Task: estimate the RPBE result for bcc Fe [No. 229].
Answer: net magnetization 2.2 μB/atom
Experiment gives it a saturation moment per atom of 2.22 μB (ground state).

Task: estimate the DFT (PBE) result for TiVO4 [Pc] (+1.5% uniaxial strain along [001]).
Answer: net magnetization 0.2 μB/atom

Task: estimate the DFT (PBEsol) result for PtFeSr [No. 74] (-2.4% uniaxial strain along [100]).
Answer: net magnetization 0.9 μB/atom

Task: estimate the vdW-DF-C09 result for FeAgO2 [No. 63] (+3% uniaxial strain along [100]).
Answer: net magnetization 0.0 μB/atom

Task: estimate the hybrid DFT (HSE06) result for Fe2BiScO6 [No. 146] (spins ferromagnetic).
Answer: net magnetization 1.0 μB/atom

Q: What does PW91 give for Mn2ScSb2 [No. 164] (-1.2% biaxial strain in the (0001) plane)?
A: The net magnetization is 0.0 μB/atom.

Q: What does DFT (r2SCAN) give for Zn3FeGe2O8 [No. 14]?
A: The net magnetization is 0.3 μB/atom.

Q: What does DFT (r2SCAN) give for Al7Ag3Co4 [No. 156]?
A: The net magnetization is 0.3 μB/atom.